DFT results

formula; space group; case; functional; remark; result
gas-phase ion-pair dissociation e⁻ + LaCl2I → LaClI⁺ + Cl⁻ + e⁻; -; -; CCSD(T)//ωB97X-D3(BJ); not checked against measurements; 0 K thermochemical limit for the reaction 7.71 eV
Si3Ge (P-4m2) with Bi on 2.08% of the Si sites (7.5×10²⁰ cm⁻³); -; ordered alloy, periodic array of neutral dopants, site beside 2 Si and 2 Ge, at the undoped r2SCAN lattice, site symmetry mm2, no spin-orbit coupling; DFT-r2SCAN; "not checked against measurements; another form is close in energy, and other methods may prefer it"; rms electron–impurity matrix element times supercell volume at momentum transfer 0.57 Å⁻¹, 0.21 eV from the band edge 48 eV Å³
TaC (tantalum monocarbide); Fm-3m, No. 225; silicon diffusion via vacancies, substitutional on the C site, paired with V_C; optB86b-vdW on r2SCAN geometries; not checked against measurements; solute–vacancy binding energy (positive = attractive) 0.16 eV
P adlayer on δ-Ni2Si (100) with Ni termination, indexed with b < a < c; -; surface cell area 1.05 nm²; optB88-vdW//rev-vdW-DF2; "not checked against measurements; the surface itself rearranges"; average formation energy per adsorbate at a coverage of 11.5 nm⁻², relative to gas-phase PH3 and H2 -0.68 eV
bare Cu(111); -; ordered monolayer of the alkyne C6H10 (R-C≡CH → RCC* + ½ H2, R = butyl), 3.64 molecules per nm², 1 per cell; BEEF-vdW on rev-vdW-DF2 geometries; "this kind of calculation missed its lab check; such changes were mostly too negative"; work function shift ΔΦ on coating -1.64 eV
uncovered, distorted (100) face of TaN in its cubic phase; -; "O atom (bonded to H and O; donating an H bond to N) of intact adsorbed H2O2, coverage 0.65 × 10¹⁴ cm⁻²"; PBEsol ΔSCF on r2SCAN+rVV10 geometries; "not checked against measurements; the thin slab distorts; the surface is metastable, as it has a lower form; the slab is probably too thin, so it may be 0.4 eV off; at best metastable, as a reacted form is lower"; vacuum-referenced O 1s binding-energy shift ΔEb (adsorbate-free work function φ added) from O attached to H and O in gaseous H2O2 -5.61 eV
β-gallium(III) oxide; -; C_i, total magnetic moment 1 μB for q = -1 and 0 μB for q = -2; DFT-HSE06; -; "ΔQ in the one-dimensional configuration coordinate diagram (-1/-2) 2.00 amu^½ Å; maximum atomic displacement between charge states -1 and -2 0.13 Å"
AlN(10-10) slab, initially bare, with F surface coverage of 13.0 atoms per square nanometre; -; reaction 1/2 F2(g) → F(surface), 0.93 nm² surface cell; r2SCAN+rVV10; "not checked against measurements; a rebuilt layer, which a real surface needn't reach; not fully relaxed"; "mean energy of reaction for building up this coverage from zero -4.08 eV; mean energy of reaction for raising the coverage from 8.6 per nm² to this value -3.57 eV"
NiAl (nickel monoaluminide); Pm-3m, No. 221; stretched equally in all directions within (100), thickness unconstrained; DFT-r2SCAN; past the first instability in r2SCAN; "length of the most stretched Ni–Ni bond at 20% biaxial strain 3.433 Å; length of the most stretched Ni–Ni bond at 22% biaxial strain 3.490 Å; length of the most stretched Ni–Ni bond at 24% biaxial strain 3.547 Å; length of the most stretched Ni–Ni bond at 26% biaxial strain 3.604 Å; length of the most stretched Ni–Ni bond at 28% biaxial strain 3.661 Å"
InGaZnO4 (amorphous); -; "In atom (bonded to 5 O and 1 H; to 6 O without the defect; 2.14 Å from the defect) at an O vacancy holding two H (charge 0; as two H on metals; the missing O was bonded to 3 In and 1 Zn; nearest metals In at 2.1 Å, In at 2.3 Å, Zn at 2.3 Å, In at 2.4 Å and Zn at 2.9 Å)"; DFT-r2SCAN; "such values missed their lab check, which had only other elements; a learned potential made the glass; includes a lasting rearrangement of the glass"; "indium-115 quadrupolar coupling C_Q 190 MHz; EFG asymmetry parameter η 0.48"
dimerized Si0.5Ge0.5(100) (2×1) precovered with one H per dimer atom and loaded with an additional 2.4 HF per nm²; -; recoil ejection of GeH2 from the surface, kick along the outward normal to the group GeH2 as a whole, which has 1 Ge-Si and 1 Ge-Ge bonds to the surface and whose Ge lies 2.98 Å below the highest atom, 1.22 nm² cell at 0 K, one trajectory after a recoil of 5.64 eV; r2SCAN molecular dynamics; -; "ΔPE at 14.8 fs 0.86 eV; ΔPE at 29.8 fs 2.15 eV; ΔPE at 49.3 fs 3.45 eV; ΔPE at 80.8 fs 4.27 eV; ΔPE at 137.8 fs 4.61 eV; ΔPE at 223.3 fs 4.63 eV"
bare Ru(0001) surface; -; "surface Ru atom (bonded to 9 Ru, and to Cl of the adsorbate; level with the adsorbate-free surface's top heavy atom; one of 7 alike) beside the adsorbed product of the step MoOCl4 → MoOCl3* + Cl*, coverage 0.99 × 10¹⁴ cm⁻²"; PBEsol ΔSCF on r2SCAN+rVV10 geometries; "its lab check passed, but had no case like this; the product may have lower forms"; "Ru 3d5/2 BE (vs. EF, one-point calibration to experiment) 279.73 eV; ruthenium 3d5/2 core-electron binding energy shift (ΔCEBE) from the same level in the substrate -0.26 eV"
a-SiO2 functionalized with OH at 4.1 groups/nm²; -; "C atom (in a molecule with no bond to the surface; bonded to H and 2 C; one of 2 alike) of intact adsorbed pyrrole, coverage 0.69 × 10¹⁴ cm⁻²"; r2SCAN ΔSCF on r2SCAN+rVV10 geometries; "its lab check passed, but had no case like this; one small patch, and a learned potential made the glass; the surface is metastable, as it has a lower form"; C 1s binding energy (referenced to the vacuum level of the adsorbate-free surface, calibrated to one measured line) 290.03 eV
pristine Co(0001); -; "MoO2Cl2 adsorbed on a full inhibitor layer of butanethiol (bound by BuSH → C4H9S* + ½ H2; 6.1 per nm²), less one molecule per cell,, 1.47 nm² slab cell, gas phase at 10 Pa"; transition-state theory on optB88-vdW//r2SCAN+rVV10; "not checked against measurements; with estimated vibrations"; log10 of the fractional coverage of physisorbed or chemisorbed intact molecules in equilibrium with the gas at 400 °C, not counting reactions -0.4
the Σ29 (520)[001] symmetric tilt grain boundary in bcc W; -; -; RPBE; not checked against measurements; interfacial work of separation 4.62 J/m^2
O-substituted monolayer MoS2 (5.7 S replaced per nm², 2 O per replaced S); -; reaction S(surface) + O2(g) → 2 O(surface) + 1/2 S2(g), 1.40 nm² surface cell; r2SCAN+rVV10; "not checked against measurements; a rebuilt layer, which a real surface needn't reach"; mean energy of reaction for building up this coverage from zero -1.67 eV
non-crystalline Ga-Zn oxide of metal composition Ga:Zn = 2:1; -; "Zn atom (neighbours O at 1.91, 1.92, 2.01 and 2.04 Å; nearest metal Zn at 2.73 Å; 3.79 Å from the defect) at interstitial H (charge +1; as a hydroxyl; nearest metals Ga at 2.4 Å, Ga at 2.5 Å, Zn at 2.8 Å, Zn at 2.9 Å and Zn at 3.3 Å)"; LAK on r2SCAN geometries; "such values missed their lab check; a learned potential made the glass; includes a lasting rearrangement of the glass"; "⁶⁷Zn NMR quadrupolar coupling parameter C_Q 32.9 MHz; EFG asymmetry parameter η 0.25"
layer-ordered wurtzite AlN with Sc on 25% of cation sites, all in every second (0001) cation layer; -; σ = 0, Al36Sc12N48 supercell; DFT-r2SCAN; the same calculation in r2SCAN+rVV10 missed its lab check; electromechanical coupling factor kt² 10.9 %
aqueous Si-N scission of Si(NHSiH3)2F-NHSiH3 (SiN cluster model) by 2 HF; -; 1 M pre-complexed etchant, +3 explicit H2O, associative route; ωB97M-V/SMD//B3LYP-D4; "this method missed its lab check; the change with temperature is unreliable; ωB97M-V's Si-N barriers are far below those from measured etch rates"; "overall free-energy barrier ΔG‡ (80 °C, largest climb from the reactants or any earlier minimum) 54.9 kJ mol⁻¹; log10 of the per-bond transition state theory rate in s⁻¹ at 80 °C with 1 M preformed etchant complex 4.8"
one tin atom on a suspended hexagonal BN single layer with a four-atom nanopore centred on a missing B site, its three neighbours also missing; -; -; HSE06+rVV10 on r2SCAN+rVV10 geometries; the same calculation in r2SCAN+rVV10 missed its lab check; "maximum binding energy over all sites, relative to the free atom (positive = bound) 1.45 eV; saddle-point energy for passing through, measured from the free-atom limit 0.24 eV; energy at the global minimum site vs. adatom on the pristine sheet -0.91 eV; transition-state energy for passing through the sheet, relative to an adatom on the pristine sheet 0.78 eV"
pristine Si(001)(2×1); -; "band of the scissor of SiH2 bonded to Si (mixed with the scissor of SiH2 bonded to Ge and Si; one mode per cell) at the reacting site after the step Si2H6(g) → Si2H5* + H* (at the two atoms of one dimer (bare Si and bare Ge)), cell area 2.4 nm²"; DFT-PBEsol; "not checked against measurements; the product may have lower forms; rough, from few k-points"; infrared intensity per cell, sum of the two in-plane polarizations 170 km/mol
amorphous In2O3; -; "O atom (of a hydroxyl; neighbours In at 2.17 Å (which has 5 O), In at 2.19 Å (5 O), In at 2.61 Å (6 O); H at 0.971 Å; 0.97 Å from the defect) at an O vacancy holding two H (charge +2; as one H on metal and a hydroxyl; the missing O was bonded to 4 In; nearest metals In at 1.9 Å, In at 2.2 Å, In at 2.3 Å, In at 2.5 Å and In at 3.7 Å)"; HSE06 ΔSCF on r2SCAN geometries; "a learned potential made the glass; without the cell's charged background, about 0.2 eV higher per unit of positive charge"; O 1s core-level shift (CLS) from the mean O binding energy in the pristine film 2.36 eV
vapor-phase ZnCl2(OH2) splitting into neutral ZnCl2 and H2O fragments; -; -; ωB97M-V//ωB97X-D3(BJ); not checked against measurements; energy required to break the bond at T = 0 K 0.54 eV
nitrogen at a Σ5 coincidence-site-lattice symmetric tilt boundary in fcc Ir, (310) plane and [001] tilt axis; -; interstitial impurity, 1.07 impurity atoms per nm²; r2SCAN + Landauer transport; "this method missed its lab check on pure metals' clean boundaries; may not be converged"; "solute-induced increase in specific grain boundary resistance -0.001 fΩ m²; area-specific resistance 0.788 fΩ m²; R̄ 61.7 %; ballistic Landauer conductance per unit area 0.7829 ×10¹⁵ S/m²"
hydroxylated monoclinic HfO2(-111) slab carrying 2.3 bridging and 2.3 terminal OH groups per square nanometer; -; "band of the skeletal bend at W bonded to five F and two O (mixed with the Hf-F stretch of F bonded to Hf and W; the highest in wavenumber of 3 such; one mode per cell) at the reacting site after the step O-H* + WF6 → O-WF5* + HF, cell area 1.3 nm²"; r2SCAN+rVV10; "such values missed their lab check in r2SCAN+rVV10; the product may have lower forms"; "harmonic frequency 499 cm-1; harmonic wavenumber after deuteration (H → D) 501 cm-1"
SiC (silicon carbide); P6_3mc, No. 186; threading edge (a-type) dislocation, 4H crystal, dislocation running along [0001], b = 1/3⟨11-20⟩, plane of glide (1-100), energetically preferred core of those found, dipole-array cell with cores separated by 11 Å; HSE06 on r2SCAN geometries; not checked against measurements; dislocation line energy (core + elastic), average of two unlike cores 2.641 eV/Å
the gas-phase ion-pair formation e⁻ + MnI3 → MnI2⁺ + I⁻ + e⁻; -; -; PBE0-D3(BJ)//ωB97X-D3(BJ); not checked against measurements; 0 K thermochemical limit for the reaction 7.30 eV
SrCdGe; Pnma; r2SCAN structure, axes b < a < c; DFT-HSE06; its Fermi surface is small, so slight doping could change this greatly; ballistic conductance per unit area across the (111) plane 0.0317 ×10¹⁵ S/m²
dissociative electron attachment to gas-phase ScCl2(NCO) yielding ScCl(NCO)⁻ + Cl; -; -; PBE0-D3(BJ)//ωB97X-D3(BJ); not checked against measurements; 0 K thermochemical limit for the reaction 3.70 eV
gas-phase dissociation GaCpCl2 → GaCpCl + Cl; -; -; ωB97M-V//ωB97X-D3(BJ); not checked against measurements; energy required to break the bond at T = 0 K 4.09 eV
anosovite-type tantalum(V) nitride; -; Mo_i; DD-RSH-CAM; -; "closest molybdenum–nitrogen distance, charge state +6 1.92 Å; closest molybdenum–nitrogen distance, charge state +5 2.11 Å; closest molybdenum–nitrogen distance, charge state +4 2.16 Å; closest molybdenum–nitrogen distance, charge state +2 2.20 Å; closest molybdenum–nitrogen distance, charge state +1 2.14 Å; closest molybdenum–nitrogen distance, charge state 0 2.14 Å"
Ge(100)-p(2×2) (clean, buckled dimers); -; "Ga atom (in C2H6Ga; bonded to 2 C, and to Ge of the surface) of reacted GaMe3 (split into C2H6Ga (on Ge) and CH3 (on Ge)), coverage 0.78 × 10¹⁴ cm⁻²"; HSE06 ΔSCF on r2SCAN+rVV10 geometries; "not checked against measurements; other products may be lower"; Ga 2p3/2 core-level shift with respect to Ga bound to 3 C in gaseous Ga(CH3)3 -1.36 eV